Calculated properties

C interstitial near the interface of SiO₂ on both c-plane faces of 4H-SiC (model no. 3), distance 0.6 Å into a-SiO₂ from interface 2 with C-face 4H-SiC (0001̄), bonding: 1 C + 1 O (q = +2), 1 C + 1 H + 1 O + 1 Si (q = -2) | HISS (remark: one site in one model; one charge is only metastable; includes a wider rearrangement of the stack; the defect moves or rebonds away from this site; the same calculation in HSE06 missed its lab check) | transition level above valence band of 4H-SiC (0/-1): 3.81 eV